Simulation summary

r²SCAN gives calcite LuBO3 a density of 6.89 g cm⁻³, an energy relative to competing phases of 13 meV atom⁻¹ and a cohesive energy of 7.13 eV/atom. Measurements on LuBO3 (phase not stated) find a density of 6.9 g/cm³.
r²SCAN predicts that Y2Rh3Ga (R-3m) has a density of 8.68 g cm⁻³, an energy relative to competing phases of -10 meV atom⁻¹, a cohesive energy of 5.47 eV/atom and a DOS at EF of 0.45 per eV per atom.
r²SCAN+rVV10 predicts that BaLa2MgO5 (I4/mcm) has a density of 6.28 g cm⁻³, an energy relative to competing phases of 22 meV atom⁻¹ and a cohesive energy of 6.34 eV/atom.
r²SCAN gives SrRhPtSn2 (P4/nmm) a density of 9.16 g cm⁻³, an energy relative to competing phases of -25 meV atom⁻¹, a cohesive energy of 4.68 eV/atom and a DOS at EF of 0.40 per eV per atom.
r²SCAN gives Bi2(SO4)3 (C2/c) a density of 4.83 g cm⁻³, an energy relative to competing phases of -38 meV atom⁻¹ and a cohesive energy of 4.26 eV/atom. As measured, Bi2(SO4)3 (phase not stated) has a density of 5.08 g/cm³.
r²SCAN gives Na2ZnSe2 (Ibam) a density of 3.79 g cm⁻³, an energy relative to competing phases of 6 meV atom⁻¹ and a cohesive energy of 2.85 eV/atom.
r²SCAN+rVV10 gives BiPtTe (P213) a density of 11.80 g cm⁻³, an energy relative to competing phases of -14 meV atom⁻¹, a cohesive energy of 4.09 eV/atom and a DOS at EF of 0.46 per eV per atom. Experimentally, BiPtTe (maslovite, Pa-3) has a density of 11.81 g/cm³.
r²SCAN gives CaFe5As3 (P21/m) a density of 6.62 g cm⁻³, an energy relative to competing phases of 41 meV atom⁻¹, a cohesive energy of 4.10 eV/atom and a DOS at EF of 0.40 per eV per atom.
r²SCAN predicts that Bi5CuS8 (C2) has a density of 6.54 g cm⁻³, an energy relative to competing phases of 10 meV atom⁻¹ and a cohesive energy of 3.16 eV/atom.
r²SCAN gives GaNb3O9 (Pmc21) a density of 5.21 g cm⁻³, an energy relative to competing phases of 90 meV atom⁻¹ and a cohesive energy of 6.32 eV/atom.
r²SCAN+rVV10 gives Sc6Pd7Al16 (Fm-3m) a density of 5.06 g cm⁻³, an energy relative to competing phases of 3 meV atom⁻¹, a cohesive energy of 4.77 eV/atom and a DOS at EF of 0.49 per eV per atom.
r²SCAN+rVV10 gives AgW7Se16 (Cm) a density of 8.67 g cm⁻³, an energy relative to competing phases of 136 meV atom⁻¹, a cohesive energy of 4.79 eV/atom and a DOS at EF of 0.21 per eV per atom.
r²SCAN gives Ti18BC15 (C2/m) a density of 4.73 g cm⁻³, a cohesive energy of 6.97 eV/atom and a DOS at EF of 0.169 per eV per atom.
r²SCAN+rVV10 gives Ni (Fm-3m) a density of 9.38 g cm⁻³, an energy relative to competing phases of -1 meV atom⁻¹, a cohesive energy of 4.89 eV/atom and a DOS at EF of 1.15 per eV per atom. Experiment gives it a density of 8.9 g/cm³ (fibre) and a cohesive energy of 4.435 eV per atom (0 K).
r²SCAN+rVV10 predicts that Y3Si6N11 (P4bm) has a density of 4.15 g cm⁻³, an energy relative to competing phases of -41 meV atom⁻¹ and a cohesive energy of 6.33 eV/atom.
r²SCAN predicts that Li5GaGe2O8 (P21) has a density of 3.63 g cm⁻³, an energy relative to competing phases of 20 meV atom⁻¹ and a cohesive energy of 4.71 eV/atom.
r²SCAN gives Y2MgO (R-3m) a density of 4.22 g cm⁻³, an energy relative to competing phases of 180 meV atom⁻¹, a cohesive energy of 4.69 eV/atom and a DOS at EF of 0.41 per eV per atom.
PBEsol gives YTa63N64 (Fm-3m) a density of 15.21 g cm⁻³, an energy relative to competing phases of 291 meV atom⁻¹ and a DOS at EF of 0.38 per eV per atom.
r²SCAN+rVV10 predicts that ordered Cd0.2Zn0.8Te (I-4) has a density of 5.72 g cm⁻³, an energy relative to competing phases of 3 meV atom⁻¹ and a cohesive energy of 2.57 eV/atom.
r²SCAN predicts that HfGa (Pbcm) has a density of 11.27 g cm⁻³, an energy relative to competing phases of 29 meV atom⁻¹, a cohesive energy of 5.18 eV/atom and a DOS at EF of 0.40 per eV per atom.
r²SCAN+rVV10 predicts that Hg2BeTe3 (Imm2) has a density of 7.32 g cm⁻³, an energy relative to competing phases of 26 meV atom⁻¹ and a cohesive energy of 2.38 eV/atom.
r²SCAN+rVV10 gives CaSm16Zn7Sb32 (I-42m) (nonmagnetic calculation) a density of 7.38 g cm⁻³ and a DOS at EF of 0.378 per eV per atom.
r²SCAN+U gives K2MoF5 (Pnma) a density of 3.36 g cm⁻³ and an energy relative to competing phases of 2 meV atom⁻¹.
r²SCAN+rVV10 gives AgCdInSe3 (I-42d) a density of 5.69 g cm⁻³, an energy relative to competing phases of 3 meV atom⁻¹ and a cohesive energy of 3.11 eV/atom.
r²SCAN+rVV10 predicts that Ag2HgGeSe2S2 (C2) has a density of 6.15 g cm⁻³, an energy relative to competing phases of 21 meV atom⁻¹ and a cohesive energy of 3.09 eV/atom.
r²SCAN predicts that RhHf7Ti16O48 (P1) has a density of 5.84 g cm⁻³, an energy relative to competing phases of 51 meV atom⁻¹ and a cohesive energy of 6.94 eV/atom.
r²SCAN gives ScZr3 (P63/mmc) a density of 5.61 g cm⁻³, an energy relative to competing phases of 7 meV atom⁻¹, a cohesive energy of 5.28 eV/atom and a DOS at EF of 0.70 per eV per atom.
r²SCAN gives Pd3Zn (I4/mmm) a density of 10.99 g cm⁻³, an energy relative to competing phases of 24 meV atom⁻¹, a cohesive energy of 3.78 eV/atom and a DOS at EF of 0.56 per eV per atom.
r²SCAN gives ordered Sr0.25Ca0.75HfO3 (Pm) a density of 7.14 g cm⁻³, an energy relative to competing phases of 8 meV atom⁻¹ and a cohesive energy of 7.02 eV/atom.
r²SCAN predicts that Ti3GeN (Pm-3m) has a density of 5.52 g cm⁻³, an energy relative to competing phases of 240 meV atom⁻¹, a cohesive energy of 5.57 eV/atom and a DOS at EF of 0.84 per eV per atom.
r²SCAN predicts that Pd6Ag5Sn (Pmmm) has a density of 11.04 g cm⁻³, an energy relative to competing phases of 8 meV atom⁻¹, a cohesive energy of 3.72 eV/atom and a DOS at EF of 0.33 per eV per atom.
r²SCAN predicts that K3Cu2Br6 (I4/mmm) has a density of 3.66 g cm⁻³, an energy relative to competing phases of 20 meV atom⁻¹, a cohesive energy of 2.93 eV/atom and a DOS at EF of 0.17 per eV per atom.